First-principles data

With G0W0@r2SCAN (with r2SCAN's spin-orbit coupling added), we obtain for AgZn2InS4 (silver zinc indium sulfide) (I-42m) a minimum vertical band gap from one-shot GW with spin-orbit coupling of 2.30 eV and a computed difference between the direct and fundamental band gaps (G0W0+SOC) of 0.00 eV.

Calculations on the (210) surface of DyPdSn intermetallic (Pnma) with r²SCAN yield a work function φ of 3.64 eV.

Calculations on chalcopyrite GaCuTe2 with r²SCAN yield a volume of 27.3 A^3/atom.

Calculations on TbSb3Se6 (P21/m) (start: r²SCAN) with G0W0@r2SCAN (remark: 4f levels left out) yield a minimum direct G0W0 band gap (r2SCAN starting point) of 1.19 eV and a r2SCAN-based G0W0 direct–fundamental gap difference of 0.05 eV.

Calculations on Ca12V7WO32 (calcium vanadium tungsten oxide) (P1) with r²SCAN yield a formation energy per atom of -3.04 eV per atom.

With r²SCAN, we obtain for HgAg2SiSe4 (I-4) a magnetic moment of 0.00 μB per atom.

Calculations on CdZn7O8 (Cm) with r²SCAN yield a B_0 of 142 GPa.

With r²SCAN, we obtain for the (10-10) surface of Fe6AlGe (iron aluminum germanide) (R-3m) an E_surf of 2.06 J/m2.

With r²SCAN, we obtain for a dilute Re solute in Fe3Ir2 (C2/m) a solution energy of Re of 0.19 eV, an enthalpy of dissolution per Re atom at saturation of 0.55 eV and a misfit volume of Re of 2.9 Å³.

With r²SCAN, we obtain for In4GeSb2Te (I-4) a B_0 of 43 GPa.

Calculations on SnZnCu2Se2S2 (C2) with the study of doping limits (r2SCAN, against HSE06's band edges) yield an E_F − E_V at the p-type doping limit of 0.06 eV and an n-type doping limit below the CBM of 0.31 eV.

Calculations on SrS3 (Aea2) with r²SCAN yield a formation energy per atom of -1.20 eV per atom.

Calculations on CuZnGaSe3 (copper zinc gallium selenide) (I-42d) with r²SCAN yield a formation energy per atom of -0.66 eV per atom.

Calculations on MgZr63 (Im-3m) with GGA-PBEsol yield a volume of 22.1 A^3/atom.

Calculations on Sr5Bi3N (strontium bismuth nitride) (I4/mcm) with r2SCAN+rVV10 yield a G-modulus of 22 GPa and a tensile modulus of 54 GPa.

Calculations on ZnMgGeS4 (I-4) with HSE yield a computed band gap E_g of 3.53 eV.